First-principles data

PBEsol gives the band of the Si-O stretch of O bonded to Hf and Si (mixed with the Hf-O stretch of O bonded to Hf and Si; one mode per cell) at the reacting site after the step Hf-O-H* + AlMe3 → Hf-O-AlMe2* + CH4 (earlier: HfCl4 binds at O-H and loses Cl as HCl, then H2O replaces the grafted group's Cl with OH, releasing HCl (three times)) on α-cristobalite SiO2(101) with a single-silanol density of 4.9 nm⁻² (1.6 nm² surface cell) (remark: such values missed their lab check in r2SCAN+rVV10; the product may have lower forms) a harmonic wavenumber of 1006 cm-1.
r2SCAN+rVV10 gives the band of the Si-H stretch of SiH bonded to Ge and two Si (one mode per cell) at the reacting site after the step PH3(g) → PH2* + H* (at two bonded surface atoms (bare Ge and bare Ge)) on otherwise H-saturated Si(110) surface (1.3 nm² surface cell) (remark: the product may have lower forms) a harmonic wavenumber of 2147 cm-1, an anharmonic wavenumber (Morse estimate) of 2066 cm-1 and a harmonic wavenumber with D in place of H of 1544 cm-1.
HSE06 at r2SCAN's lattice gives a pair made of a carbon antisite on the silicon site and a hydrogen interstitial (C_Si–H_i) in 3C-SiC (3C polytype, charge +1, C3v symmetry, local vibrational mode: the highest of 4, mainly a stretch of C-H) a harmonic wavenumber (90-site cell, one k-point) of 3109 cm-1.
r²SCAN gives a pair made of gallium-site boron and nitrogen-site phosphorus (B_Ga–P_N) in α-GaN (charge 0, Cs symmetry, local vibrational mode: the highest of 7) a harmonic wavenumber of 838 cm-1 and a harmonic wavenumber (¹⁰B in place of ¹¹B at the defect's B) of 867 cm-1.
r2SCAN+rVV10 gives the band of the bend of CH bonded to two C and two Mo (mixed with the skeletal bend at CH bonded to two C and two Mo; the 7th highest in wavenumber of 7 such; 3 modes per cell) at the reacting site after the step RuCp2 → Ru(C5H5)* + C5H5* on uncovered (110) face of molybdenum (1.1 nm² surface cell) (remark: such values missed their lab check in r2SCAN+rVV10; the product may have lower forms) a harmonic wavenumber (intensity-weighted mean) of 758 cm-1 and a harmonic wavenumber with D in place of H of 580 cm-1.
rev-vdW-DF2 gives the band of the C-H stretch of CH bonded to two C and Co (5 modes per cell) at the reacting site after the step CoCp(CO)2 → Co(C5H5)(CO)* + CO* on uncovered (0001) face of ruthenium (1.0 nm² surface cell) (remark: such values missed their lab check in r2SCAN+rVV10; the product may have lower forms) a harmonic wavenumber (intensity-weighted mean) of 3142 cm-1.
r²SCAN gives C on Ge's site next to interstitial O in diamond-cubic Ge (Fd-3m) (at the measured lattice, charge 0, Cs symmetry, local vibrational mode: the 4th highest of 5) a harmonic wavenumber of 488 cm-1 and a harmonic wavenumber (¹³C in place of ¹²C at the defect's C) of 470 cm-1.
RPBE gives a pair made of sulfur-site carbon and molybdenum-site tungsten (C_S–W_Mo) in 2H-MoS2 (P6_3/mmc) (2H polytype, at the measured lattice, charge -1, Cs symmetry, local vibrational mode: the 2nd highest of 3) a harmonic wavenumber of 577 cm-1.
r²SCAN predicts that a pair made of hafnium-site aluminum and oxygen-site sulfur (Al_Hf–S_O) in monoclinic HfO2 (charge +3, at a 3-fold site of O, C1 symmetry, local vibrational mode: the 2nd highest of 2, mainly a stretch of O-S) (remark: its lab check passed, but had no case like this; may lie within the host's longitudinal optical band) has a harmonic wavenumber of 852 cm-1 and a harmonic wavenumber (³⁴S in place of ³²S at the defect's S) of 846 cm-1.
r2SCAN+rVV10 predicts that a gain peak (mostly the O-H stretch of weakly hydrogen-bonded OH bonded to two Al) in the infrared difference spectrum (after less before, reacting groups only, field normal to the surface, 20 cm-1 line width) of the step O-SiMe3* + TiCl4 → O-TiCl3* + SiMe3Cl (earlier: SiMe3(NMe2) binds at O-H and loses NMe2 as HNMe2) on hydroxylated α-Al2O3(0001) surface with 15.3 bridging OH groups per nm² (1.4 nm² surface cell) (remark: such values missed their lab check in r2SCAN+rVV10; the product may have lower forms) has a harmonic wavenumber of 3684 cm-1.
r²SCAN gives a pair made of magnesium-site boron and magnesium-site scandium (B_Mg–Sc_Mg) in periclase (MgO) (charge -1, Cs symmetry, local vibrational mode: the only one, mainly a stretch of O-B) (remark: its lab check passed, but had no case like this) a harmonic wavenumber of 1096 cm-1, a harmonic wavenumber (¹⁰B in place of ¹¹B at the defect's B) of 1125 cm-1 and a harmonic wavenumber (¹⁸O in place of ¹⁶O at an O 1.38 Å from the defect's B) of 1069 cm-1.
PBEsol at r2SCAN's lattice gives a pair made of oxygen-site carbon and zirconium-site yttrium (C_O–Y_Zr) in monoclinic ZrO2 (charge 0, at a 3-fold site of O, C1 symmetry, local vibrational mode: the only one, mainly a stretch of O-C) (remark: its lab check passed, but had no case like this) a harmonic wavenumber of 931 cm-1.
r2SCAN+rVV10 gives the band of the symmetric Hf-O stretch of O bonded to Hf and three Zn (mixed with the Zn-O stretch of O bonded to Hf and three Zn; one mode per cell) at the reacting site after the step HfCl4 → HfCl3* + Cl* on adsorbate-free wurtzite ZnO(10-10) (1.3 nm² surface cell) (remark: such values missed their lab check in r2SCAN+rVV10; the product may have lower forms) a harmonic wavenumber of 632 cm-1.
r²SCAN gives a vacancy of N next to interstitial H in wurtzite AlN (P63mc) (charge -1, C1 but nearly Cs symmetry, local vibrational mode: the highest of 3) a harmonic wavenumber of 2153 cm-1 and a harmonic wavenumber (D in place of the defect's H) of 1536 cm-1.
r2SCAN+rVV10 gives the band of the bend of IrH bonded to 9 Ir (mixed with the rock of GeH3 bonded to Ir; the higher in wavenumber of 2 such; one mode per cell) at the reacting site after the step GeH4 → GeH3* + H* on uncovered (111) face of iridium (1.0 nm² surface cell) (remark: such values missed their lab check in r2SCAN+rVV10; the product may have lower forms) a harmonic wavenumber of 448 cm-1 and a harmonic wavenumber with D in place of H of 320 cm-1.
r2SCAN+rVV10 gives the band of the Si-H stretch of SiH2 bonded to N and O (the higher in wavenumber of 2 such; one mode per cell) at the reacting site before the step O-SiH2(NHtBu)* + H2O → O-SiH2(OH)* + tBuNH2 (earlier: SiH2(NHtBu)2 binds at O-H and loses NHtBu as tBuNH2) on amorphous InGaZnO4 with 6.9 OH per nm² (1.2 nm² cell) (remark: such values missed their lab check in r2SCAN+rVV10; one small patch, and a learned potential made the glass) a harmonic wavenumber of 2243 cm-1, an anharmonic wavenumber (Morse estimate) of 2167 cm-1 and a harmonic wavenumber with D in place of H of 1614 cm-1.
rev-vdW-DF2 predicts that the band of the Si-H stretch of SiH bonded to three Si (one mode per cell) at the reacting site after the step PH3(g) → PH2* + H* (at the two atoms of one dimer (bare Si and bare Si)) on clean Si0.75Ge0.25(001)-(2×1) surface (2.4 nm² surface cell) (remark: the product may have lower forms) has a harmonic wavenumber of 2084 cm-1.
PBEsol gives the band of the Si-O stretch of OH bonded to Si (2 modes per cell) at the reacting site after the step O-H* + MoO2Cl2 → O-MoO2Cl* + HCl on Si0.5Ge0.5(100) with each dimer bearing OH at its Si end and H at its Ge end, on alternating sides from dimer to dimer along the row (1.2 nm² surface cell) (remark: one random arrangement of the alloy; the product may have lower forms) a harmonic wavenumber (intensity-weighted mean) of 815 cm-1.
rev-vdW-DF2 gives the band of the Si-N stretch of NH2 bonded to Si (mixed with the rock of NH2 bonded to Si; one mode per cell) at the reacting site after the step N-MoCl4* + NH3 → N-MoCl3(NH2)* + HCl (earlier: MoCl5 binds at N-H and loses Cl as HCl; one surface proton had also moved) on β-Si3N4(0001) surface terminated with 6.0 NH2 and 6.0 NH per nm² (1.5 nm² surface cell) (remark: such values missed their lab check in r2SCAN+rVV10; the product may have lower forms) a harmonic wavenumber of 876 cm-1.